Computed values

According to TASK, a sheet of GaSF (space group P3m1) (1 layer) (remark: doubtful) has an ionization potential of 7.53 eV.
According to hybrid DFT (HSE06), ThPo2Br2(001) (space group C2/m, monoclinic) (13.5 Å film) has an ionization potential of 5.05 eV.
According to hybrid DFT (HSE06), Rb3LaCl6(010) (space group C2/m, monoclinic) (16.0 Å film) has an ionization potential of 7.81 eV.
According to hybrid DFT (HSE06), AgGaOS(001) (space group P21/c, monoclinic) (8.7 Å film) has an ionization potential of 6.89 eV.
At the rev-vdW-DF2 level, a two-dimensional crystal of PbFI (space group P4/nmm, tetragonal) (2 layers) shows an ionization potential of 6.56 eV.
At the DFT-PBEsol level, Mg2Cd3SSe4(11-20) (space group R3m, rhombohedral) (6.3 Å film) shows an ionization potential of 5.79 eV.
According to DFT-PBEsol, Sr3CoC3N3(0001) (space group P63/m, hexagonal) (10.7 Å film) has an ionization potential of 2.34 eV.
According to DFT-PBEsol, B2CS(110) (space group I-42d, tetragonal) (8.8 Å film) has an ionization potential of 5.03 eV.
At the DFT-PBEsol level, ScGaAl2O6(10-10) (space group P-3m1, trigonal) (8.2 Å film) shows an ionization potential of 6.23 eV.
According to HSE12s, LaSF(11-20) (space group P-6m2, hexagonal) (4.1 Å film) has an ionization potential of 7.50 eV.
At the HSEsol level, a slab model of the (11-20) surface of Cs4KH5 (about 9 Å thick (on the ordered crystal's own axes), with Li for the outermost Cs) shows an ionization potential of 4.60 eV.
At the DFT-PBEsol level, GaAl2B2As5(11-20) (space group R3m, rhombohedral) (3.8 Å film) shows an ionization potential of 5.43 eV.
At the DFT (r2SCAN) level, Al4N2PAs(11-20) (space group P3m1, trigonal) (5.3 Å film) shows an ionization potential of 5.45 eV.
At the DFT (LDA) level, a sheet of In6TeS2Se3 (space group Cm) (1 layer) (remark: doubtful) shows an ionization potential of 5.82 eV.
According to LAK, MgZn2P2(11-20) (space group P-3m1, trigonal) (9.8 Å film) has an ionization potential of 4.89 eV.
At the DFT (r2SCAN) level, Ba4N2HBr(11-20) (space group R-3m, rhombohedral) (4.0 Å film) shows an ionization potential of 2.19 eV.